Simulation summary

| Crystal | Symmetry | Case | Functional | Density of states within about 0.2 eV of the Fermi level [states/eV per atom] |
|---|---|---|---|---|
| Zr$_4$HgC$_2$Bi | P$\bar{6}$m2 | - | r2SCAN meta-GGA | 0.479 |
| HfSnS$_2$Te$_2$ | P$\bar{3}$m1 | (0001)-plane biaxial strain: +2%, cell clamped out of plane | r2SCAN+rVV10 | 0.156 |